First-principles data

Calculations on reconstructed clean C54-TiSi₂(001) after adsorption of 7.7 F per nm² (1.57 nm² cell) with r²SCAN+rVV10 (remark: a rebuilt layer, which a real surface needn't reach; from a provisional projection) yield a mean ICOHP of the intact Si–Si back bonds before modification, for surface Si bonded to 3 F of the added atoms of -4.99 eV and an avg. ICOHP (Si–Si back bonds, intact), after modification, surface Si bound to 3 added F of -6.29 eV.